First-principles data

Calculations on OH⁻-mediated Si–N bond scission in the SiCN model cluster SiF3-NHSi(CH3)3 in water (with 3 extra explicit water molecules and 1 M etchant, via an associative route other than the lowest route identified) with r²SCAN-D4/SMD//B3LYP-D4 (remark: this method missed its lab check; ωB97M-V's Si-N barriers are far below those from measured etch rates) yield a Δ‡G at 25 °C (greatest increase from the reactants or any preceding local minimum) of 47.6 kJ mol⁻¹.

With LC-ωPBE-D3(BJ)/SMD//B3LYP-D4, we obtain for water-induced Si–C bond rupture in a low-κ organosilicate modeled as a SiF3-CH3 cluster in aqueous solution (in neat water with 6 additional explicit waters, associative route) (remark: this method missed its lab check) a Δ‡G at 25 °C (greatest increase from the reactants or any preceding local minimum) of 140.8 kJ mol⁻¹ and a log10 of the reaction rate per bond in 1/s from the Eyring equation for pure water at 25 °C of -11.9.

Calculations on silicon–oxygen bond rupture by F⁻ together with NH4⁺ in water for the Si(CH3)2(OH)–OSi(OH)3 cluster representing a low-k organosilicate (explicit solvation by 3 extra waters, 1 molar etchant in preassociated form, associative channel) with r²SCAN-D4/SMD//B3LYP-D4 (remark: this method missed its lab check) yield a Δ‡G at 25 °C (greatest increase from the reactants or any preceding local minimum) of 69.7 kJ mol⁻¹ and a log10 of the Eyring rate constant per bond (s⁻¹) at 25 °C and 1 M preassociated etchant of 0.6.

With ωB97M-V/SMD//B3LYP-D4, we obtain for In-O bond breaking by H2O in the water-solvated In(OH)F(H2O)-OIn(OH)2(H2O) cluster model of In2O3 (hydrolysis in pure water, 3 additional explicit water molecules) (remark: this method missed its lab check; the metal has fewer neighbors than in many solids, so may react far more easily than its film; the metal may hold too few waters; ωB97M-V's barriers on metals are below measured ones; forms with a further bridge, which can be much lower, were left out) a Δ‡G at 25 °C (greatest increase from the reactants or any preceding local minimum) of 37.8 kJ mol⁻¹ and a log10 of the reaction rate per bond in 1/s from the Eyring equation for pure water at 25 °C of 6.2.